First-principles data

compound, space group, theory, result, lab value
kukharenkoite-(Ce) (Ba2Ce(CO3)3F), -, r²SCAN+U shifted to the HSE06 gap, 589 nm refractive index for polarization 41° off the c-axis 1.58; refractive index nb at 589 nm 1.70; refractive index n at 28° from [100] (λ = 589 nm) 1.71, "Ba2Ce(CO3)3F (zhonghuacerite): refractive index 1.745 (at 589 nm, in the basal plane)"
Ag2MnF6, "P42/mnm, #136", r²SCAN+U shifted to the HSE06 gap, refractive index at 589 nm (E ⊥ c) 2.25; c-axis refractive index at 589 nm 2.02, -
Ag2GeO3, P212121, r²SCAN shifted to the HSE06 gap, index of refraction for a-polarized light (589 nm) 2.27; refractive index nb at 589 nm 2.26; c-axis refractive index at 589 nm 2.29, -
AgGaGeO4, I-4, r²SCAN shifted to the HSE06 gap, refractive index at 589 nm (E ⊥ c) 1.81; c-axis refractive index at 589 nm 1.78, -
K2Tl3PuO6, "C2/m, #12", r²SCAN shifted to the HSE06 gap, principal refractive index at 589 nm (axis close to the bc-plane normal) 2.44; refractive index nb at 589 nm 2.47; 589 nm refractive index for polarization 8° off the c-axis 2.53, -
RbYZnSe3, "Cmcm, #63", r²SCAN+rVV10 shifted to the HSE06 gap, index of refraction for a-polarized light (589 nm) 2.47; refractive index nb at 589 nm 2.32; c-axis refractive index at 589 nm 2.48, -
kröhnkite-type Na2Mn(SO4)2·2H2O, -, r²SCAN+U shifted to the HSE06 gap, 589 nm refractive index for polarization 27° off the c-axis 1.57; refractive index nb at 589 nm 1.58; refractive index n at 43° from [100] (λ = 589 nm) 1.60, "refractive index 1.545 (at 589 nm, middle principal value)"
YAgSe2, "Cm, #8", r²SCAN shifted to the HSE06 gap, principal refractive index at 589 nm (axis close to the bc-plane normal) 2.94; 589 nm refractive index for polarization 6° off the c-axis 3.10; refractive index nb at 589 nm 3.13, -
(NH3OH)2SiF6·2H2O, C2/c, r²SCAN+rVV10 shifted to the HSE06 gap, 589 nm refractive index for polarization 64° off the c-axis 1.43; refractive index n at 25° from [100] (λ = 589 nm) 1.45; refractive index nb at 589 nm 1.47, -
Tl3Tm2ScTe6, "C2/m, #12", r²SCAN+rVV10 shifted to the HSE06 gap, refractive index nb at 589 nm 3.57; refractive index n at 4° from [100] (λ = 589 nm) 3.58; refractive index at 589 nm for light polarized nearly perpendicular to the ab plane 3.63, -
niobium oxide trifluoride, "Immm, #71", r²SCAN+rVV10 shifted to the HSE06 gap, index of refraction for a-polarized light (589 nm) 2.36; refractive index nb at 589 nm 1.65; c-axis refractive index at 589 nm 1.87, -
Cs2PoO3, "P-3, #147", r²SCAN+rVV10 shifted to the HSE06 gap, refractive index at 589 nm (E ⊥ c) 1.89; c-axis refractive index at 589 nm 1.80, -
Na2MnP5O15, "P21/m, #11", r²SCAN+U shifted to the HSE06 gap, refractive index n at 41° from [100] (λ = 589 nm) 1.57; refractive index nb at 589 nm 1.59; 589 nm refractive index for polarization 27° off the c-axis 1.65, -
SmLuS3, "Cmcm, #63", r²SCAN shifted to the HSE06 gap, index of refraction for a-polarized light (589 nm) 2.82; refractive index nb at 589 nm 2.73; c-axis refractive index at 589 nm 2.69, -
CsZnScTe3, "Cmcm, #63", r²SCAN+rVV10 shifted to the HSE06 gap, index of refraction for a-polarized light (589 nm) 3.22; refractive index nb at 589 nm 2.75; c-axis refractive index at 589 nm 3.32, -
SrMn(CO3)2, R-3, r²SCAN+U shifted to the HSE06 gap, refractive index at 589 nm (E ⊥ c) 1.75; c-axis refractive index at 589 nm 1.56, -